{"compound": "ZnLa3Cl3", "space_group": "I4_132, #214", "method": "r²SCAN", "hyperbolic bandwidth [eV]": 0.00, "CIE 1976 a,b chroma": 7, "L*": 53, "a* (CIE 1976 L*a*b*)": 7, "CIELAB b*": 1.5, "smallest principal value of ħω_p [eV]": 0.91}
{"compound": "W2TiO8", "space_group": "C2/m, #12", "method": "r2SCAN+rVV10", "a-axis lattice thermal conductivity at 300 K (r2SCAN, phonon BTE) [W/mK]": 4.08, "b-axis lattice thermal conductivity at 300 K from the Boltzmann transport equation with r2SCAN [W/mK]": 5.17, "c-axis phonon thermal conductivity κph at T = 300 K (Boltzmann transport equation, r²SCAN meta-GGA) [W/mK]": 2.24, "cutoff MFP giving half of the total lattice thermal conductivity at 300 K by the BTE with the r2SCAN meta-GGA [nm]": 15.1, "κL (avg., isotopically pure, 300 K, r2SCAN-BTE) [W/mK]": 3.87, "r2SCAN BTE 4ph share of heat-carrying phonon scattering at T = 300 K [%]": 13.8}
{"compound": "stannite-type InZn2CuSe4", "system": "temperature: 300, grain: 20, mass of: In, mass: 65.4", "method": "Boltzmann equation in r2SCAN, with In's mass set to 65.4", "average lattice thermal conductivity at 300 K for a grain size of 20 nm (BTE, r2SCAN, atomic mass of one element modified) [W/mK]": 2.12}
{"compound": "SnMgK2Te4", "space_group": "I-42m, #121", "method": "G0W0 from r2SCAN", "G0W0 onset of fast impact ionisation for electrons [eV]": 7.22, "computed G₀W₀ bandgap Eg entering the impact ionisation rates [eV]": 2.32, "G0W0 onset of fast hole-initiated impact ionisation [eV]": 6.2, "one-shot GW lifetime of electrons 15 eV above the bottom of the conduction band [fs]": 0.58}
{"compound": "SnGa2MgN4", "space_group": "I-42m, #121", "method": "HSE06", "computed smallest direct band-gap energy Eg,dir [eV]": 2.44, "density ρ [g/cm³]": 5.61, "energy relative to the most stable decomposition products [meV atom⁻¹]": 46}
{"compound": "InCu8", "space_group": "I4/mmm, #139", "method": "r²SCAN", "product λ⟨ω²⟩ of EPC constant and mean square phonon frequency in r2SCAN, with any SOC correction [meV²]": 57, "Allen-Dynes logarithmic average frequency ωln (r2SCAN, any SOC correction included) [meV]": 14.6}
{"compound": "Tl3SiTe3", "space_group": "P-1, #2", "method": "r2SCAN+rVV10", "density ρ [g/cm³]": 7.29, "energy relative to the most stable decomposition products [meV atom⁻¹]": -28, "atomisation energy per atom [eV per atom]": 3.08, "measured": "density = 7.37 g/cm³ (triclinic, X-ray density from lattice parameters)"}
{"compound": "Ta2YLi2O7(103) surface", "space_group": "I4/mmm, #139", "method": "r²SCAN", "surface formation energy [J m⁻²]": 0.66}
{"compound": "Li3V4O12", "space_group": "P1", "method": "HSE06", "computed smallest direct band-gap energy Eg,dir [eV]": 2.17}
{"compound": "wolframite-type TaInO4", "method": "strained cells' levels (r2SCAN, without spin-orbit coupling)", "DP constant for holes [eV]": 1.8}
{"compound": "CsTaS3", "space_group": "P63mc", "method": "r2SCAN+rVV10", "volume [Å³ per atom]": 27.5}
{"compound": "InPbBi", "space_group": "Pnma", "method": "r2SCAN+rVV10", "enthalpy of formation [eV per atom]": 0.03}
{"compound": "orthorhombic MgSiN2", "space_group": "Pna21", "method": "an optimally tuned hybrid", "computed electronic band gap [eV]": 6.41, "measured": "band gap = 5.6 eV (X-ray emission and absorption)"}
{"compound": "IrHf2Ge(100) surface", "space_group": "P2_1/m, #11", "method": "r²SCAN", "surface formation energy [J m⁻²]": 1.75}
{"compound": "ZnMo6Si", "space_group": "Pm-3, #200", "method": "r²SCAN", "clean-limit λL (r2SCAN, SOC-corrected where applicable) [nm]": 52, "clean-limit coherence length (r2SCAN, with any SOC correction) [nm]": 979, "product λ⟨ω²⟩ of EPC constant and mean square phonon frequency in r2SCAN, with any SOC correction [meV²]": 270, "Allen-Dynes logarithmic average frequency ωln (r2SCAN, any SOC correction included) [meV]": 24.0}
{"compound": "spinel Fe2MnO4", "method": "r2SCAN+U with independent particles and r2SCAN+U's gap", "variation of the optical absorption onset with polarisation [eV]": 0.00, "IPA optical dielectric constant": 5.86, "absorption coefficient at 589 nm [per μm]": 7.54, "maximum theoretical power conversion efficiency (PCE) of a solar absorber layer 30 nm thick [%]": 6.4}